Simulation summary

compound  symmetry  theory  result
C14H10Br2CoN2S2  P2/c  r²SCAN+rVV10  main component V_zz of the EFG tensor at N -4.72 ×10²¹ V/m²; EFG asymmetry (N) 0.39; magnitude of the N quadrupole coupling constant 2.33 MHz; highest pure quadrupole resonance frequency of nitrogen 1.98 MHz; main component V_zz of the EFG tensor at Co 6.86 ×10²¹ V/m²; EFG asymmetry (Co) 0.51
Co2PoO3Cl2  P21/m  r²SCAN+U+rVV10  nearest-neighbour bond length d(Co–O) 1.96 Å; nearest-neighbour bond length d(Po–O) 1.99 Å; nearest-neighbour bond length d(Co–Cl) 2.42 Å
TlHgSbS3  P21/m  r²SCAN+rVV10  occupied Sb 5s band center relative to the valence band maximum -8.24 eV; electron occupation of the 5p subshell per antimony atom 2.4; electron occupation of the 3p subshell per sulfur atom 4.7; occupied S 3p band center relative to the valence band maximum -2.56 eV
Ni6PdPt5  Immm  r2SCAN  magnetization M 0.64 μ_B/atom